Computed values

substrate-free HfO2 film with a thickness of 6 cation layers, cut parallel to the (001) plane of the polar Pca21 crystal, polar axis c, with 2 × (O added as a peroxide) on each face per 26 Å² cell, faces named by its polarization as cut / HSE06 on r2SCAN+rVV10 geometries (remark: not checked against measurements) / total energy of the corresponding bulk phase relative to the bulk m-phase (P21/c) 72.4 meV per cation
unsupported 8-cation-layer ZrO2 (112) slab cleaved from the tetragonal P42/nmc phase, Miller indices referred to a 3.6 × 3.6 × 5.2 Å cell, 4 H2O adsorbed per 37 Å² surface cell on each side / r2SCAN on r2SCAN+rVV10 geometries (remark: not checked against measurements) / total energy of the corresponding bulk phase relative to the bulk m-phase (P21/c) 79.8 meV per cation
free-standing (001) slab of antipolar orthorhombic (Pbca) Hf0.5Zr0.5O2 with 2 cation layers, Miller indices referred to a 10.0 × 5.2 × 5.1 Å cell, alternating Hf and Zr planes, clean surface / LDA on r2SCAN+rVV10 geometries (remark: not checked against measurements) / total energy of the corresponding bulk phase relative to the bulk m-phase (P21/c) 27.2 meV per cation